| Crystal | Space group | Case | Method | Remark | Result | observed |
|---|---|---|---|---|---|---|
| Cd2Zn2S3Se | P3m1 | +1.5% biaxial strain in the (0001) plane | HSE06@PBE | - | calculated min. direct gap 1.774 eV | - |
| tungsten vanadium sulfide (WVS4) | - | two-dimensional (2D) nanosheet, +0.8% biaxial strain in its plane | PBEsol | - | workfunction 5.9 eV | - |
| Zn6Se3TeS2 | P2 | - | PBEsol | - | hole effective mass (harmonic mean over directions) 0.356 mₑ | - |
| In3GaN3As | Pm | - | PBEsol | - | N(E) within ~0.2 eV of EF 0.118 states/eV per atom | - |
| SnGe2Te3 | P4/mmm | at 4 GPa | PBE | - | cell volume per atom 27 Å³ per atom | - |
| hafnium tungsten oxide (HfWO5) | I4mm | - | PBEsol | - | cell volume per atom 19 Å³ per atom | - |
| GeSb2Se4 | R3m | - | PET-OMAD-S (machine-learned potential) | doubtful: it includes the strain energy of another functional's geometry | formation energy from the elements -0.2 eV atom⁻¹ | - |
| GaB3N3P | Pmm2 | at 2 GPa | rev-vdW-DF2 | - | maximum first-shell bond length around phosphorus 1.879 Å; ΔV/V0 -5.456 % | - |
| rock-salt titanium(III) nitride | Fm-3m | - | PBEsol | - | N(E) within ~0.2 eV of EF 0.403 states/eV per atom; mean Fermi velocity ⟨vF⟩ 7.316 10⁵ m/s; Voigt–Reuss–Hill shear modulus 205.1 GPa; isotropic Young's modulus in the Voigt–Reuss–Hill (VRH) scheme 501.8 GPa; elastic stiffness constant C11 651.2 GPa; elastic stiffness constant C12 127.5 GPa | shear modulus 192 GPa (cubic), Young's modulus 440 GPa, C11 625 GPa (cubic), C12 165 GPa (cubic) |
| wurtzite indium monoantimonide | - | +1% biaxial strain in the (0001) plane | r2SCAN | - | perpendicular strain ε⊥ along the (0001) normal -0.387 % | - |
| bismuth vanadium nitride (Bi3V3N8) | Pm | -1.6% uniaxial strain along [100] | PET-OMat-S (machine-learned potential) | - | cell volume per atom 16 Å³ per atom | - |
| CaAl2 intermetallic | P6/mmm | started as P6/mmm | vdW-DF-cx | - | incompressibility 50 GPa | CaAl2 (Fd-3m): bulk modulus 47 GPa |
| LaRh2As2 | P4/nmm | -0.75% biaxial strain in the (001) plane | PET-OMAD-S (machine-learned potential) | - | ΔE vs. the undeformed cell 1.220 meV/atom; avg. in-plane stress (+ = tension) -1.377 GPa | - |
| cadmium zinc tin oxide (CdZnSnO4) | Imma | -4.5% uniaxial strain along [100] | LDA | - | ΔE vs. the undeformed cell 10.32 meV/atom; applied uniaxial stress (σ > 0 for tension) -5.944 GPa | - |
| Ge2SSe | - | sheet, +1% biaxial strain in its plane | HSEsol | - | calculated energy gap 1.6 eV | - |
| scandium indium aluminum nitride (Sc3InAl2N6) | C2 | -3% uniaxial strain along [001] | PBEsol | - | electron band mass 0.45 mₑ | - |
| Ba2TiPbO6 | Fm-3m | - | r2SCAN | doubtful: it includes the strain energy of another functional's geometry | formation energy from the elements -2.7 eV atom⁻¹ | - |
| hafnium niobium titanium carbide (HfNb2TiC4) | C2/m | -1.2% biaxial strain in the (001) plane | PBE | - | calculated energy gap 0.0 eV | - |
| SrHfSe3 | Pm-3m | - | PBE | - | lowest Γ-point phonon frequency excluding acoustic modes (imaginary reported as negative) -61.84 cm⁻¹ | - |
| La2Ni8ZnGa | P-6m2 | - | PBE | - | calculated energy gap 0.0 eV | - |
| MnFeNi2 intermetallic | Pmmm | +2.4% biaxial strain in the (001) plane | PBEsol | not the ground state | maximum first-shell bond length around iron 2.517 Å; perpendicular strain ε⊥ along the (001) normal -0.886 % | - |
| SnNiPF | P4/mmm | at 8 GPa | PBEsol | - | calculated energy gap 0.0 eV | - |
| Ruddlesden-Popper Sr2ZrO4 | - | -1.6% uniaxial strain along [001] | LDA | - | ΔE vs. the undeformed cell 2.877 meV/atom; applied uniaxial stress (σ > 0 for tension) -3.739 GPa | - |
| TiTa intermetallic | Cmmm | +2.4% uniaxial strain along [100], other dimensions held | EAM (force field) | without LO-TO splitting | highest phonon wavenumber at q = 0 (without LO–TO splitting) 231 cm⁻¹ | - |
| zinc monoselenide | P63mc | - | HSE06@PBE | - | calculated min. direct gap 2.381 eV | ZnSe (F-43m): band gap 2.7 eV (bulk) |
| tantalum molybdenum chromium nitride (Ta3Mo2CrN6) | C2/m | -0.75% biaxial strain in the (001) plane | PBE | - | maximum first-shell bond length around nitrogen 2.264 Å; perpendicular strain ε⊥ along the (001) normal 0.374 % | - |
| BeSiAs2 | P-6m2 | - | r2SCAN | - | N(E) within ~0.2 eV of EF 0.495 states/eV per atom; mean Fermi velocity ⟨vF⟩ 6.843 10⁵ m/s | - |
| TiSiC2 | R3m | - | r2SCAN0 | - | calculated energy gap 3.0 eV | - |
| indium gallium scandium nitride (In4GaScN6) | Cm | on the lattice of In4GaAlN6 | r2SCAN | - | electron band mass 0.19 mₑ | - |
| silver(I) orthoborate | R-3c | - | PBE | doubtful | hole effective mass (harmonic mean over directions) 2.560 mₑ | - |
| Li2Be2SiS | P4mm | - | PBE | - | formation energy from the elements -0.4 eV atom⁻¹ | - |
| MgCdTe2 | R3m | -3% biaxial strain in the (0001) plane | GW (G0W0 from PBE) | - | calculated energy gap 2.3 eV | - |